DFT results

vdW-DF2 gives Nb3Ta3S4 (space group No. 38) a ΔE_mix vs. I4/mmm Nb3S2 and I4/mmm Ta3S2 of 5.070 meV/atom.